Simulation summary

| formula | system | functional | remark | nuclear quadrupole coupling constant C_Q of ¹⁷O [MHz] | ηQ |
|---|---|---|---|---|---|
| low-density a-InGaZnO4 model with ρ = 4.75 g·cm⁻³ | O atom (bonded to 1 In, 1 Ga and 1 Zn at 1.91 to 2.05 Å), defect-free, melt-quenched sample 7 | r2SCAN | such values missed their lab check; a learned potential made the glass | 5.14 | 0.22 |